| Compound | Symmetry | measured | Method | Formation energy [eV/atom] |
|---|---|---|---|---|
| Y10In3Bi3 | P-62m | - | r2SCAN+rVV10 | -0.75 |
| Cu2ZnSiTe2S2 | C2 | - | r2SCAN+rVV10 | -0.40 |
| BaLa3Te4 | Cmmm | - | r2SCAN+rVV10 | -1.88 |
| PbGeO3 | R-3 | - | r²SCAN | -1.65 |
| MnB | Cmcm | MnB (Pnma): formation enthalpy -75.3 kJ/mol (298 K) | r²SCAN | -0.46 |
| Si2Te | Cmcm | - | HSE06+D3 | 0.01 |
| MgB2O4 | C2/c | - | r²SCAN | -2.73 |
| A15 V3Au | Pm-3n | - | r²SCAN | -0.12 |
| InGeTe3 | R-3 | - | r2SCAN+rVV10 | -0.27 |
| Ba2MnTiO5 | Ima2 | - | r2SCANh | -2.98 |
| Sn3Te4 | R-3m | - | HSE06 | -0.22 |
| KMgSb | P4/nmm | - | r²SCAN | -0.75 |
| rock-salt ZrN | Fm-3m | formation enthalpy -87 kcal/mol, or -1.89 eV/atom (298 K) | vdW-DF-cx | -1.98 |
| AuTl2Sn3 | Cm | - | r²SCAN | 0.00 |
| BaZnGaF7 | P2_1/c | - | r2SCAN0 | -3.37 |
| Co3Pt8 | C2/m | - | r²SCAN | -0.11 |